Simulation summary

Q: What does r2SCAN ΔSCF on r2SCAN+rVV10 geometries give for a surface Ni atom (bonded to 4 Si, and to N of the adsorbate; 0.2 Å above the adsorbate-free surface's top heavy atom) beside intact adsorbed NF3 on pristine (010) facet of Pnma NiSi (smallest lattice constant b) (adsorbed at an areal density of 0.89/nm²) (remark: its lab check passed, but had no case like this; the thin slab distorts; the surface is metastable, as it has a lower form; at best metastable, as a reacted form is lower)?
A: The binding energy offset of the nickel 2p3/2 photoemission peak from the substrate's own peak is -0.72 eV, the Ni 2p3/2 initial-state shift vs. the substrate line is -0.68 eV and the final-state relaxation term in BE(Ni 2p3/2) − BE(substrate Ni 2p3/2) is -0.04 eV.

Task: estimate the PBEsol ΔSCF on r2SCAN+rVV10 geometries result for a Ni atom (bonded to 2 O and 2 N) of gaseous bis(1-dimethylamino-2-propoxo)nickel (Ni(dmap)2) (isolated molecule) (remark: its lab check passed, but lacked some of these elements; functionals disagree widely; less sure for a transition metal in a compound).
Answer: Ni 2p3/2 binding energy shift relative to Ni bonded to 4 C in gas-phase Ni(CO)4 -3.08 eV

Task: estimate the HSE06 ΔSCF on r2SCAN+rVV10 geometries result for a Ni atom (bonded to 4 O) of gaseous bis(acetylacetonato)nickel (Ni(acac)2) (free gas-phase molecule) (remark: its lab check passed, but lacked some of these elements; functionals disagree widely; less sure for a transition metal in a compound).
Answer: Ni 2p3/2 binding energy shift relative to Ni bonded to 4 C in gas-phase Ni(CO)4 -0.74 eV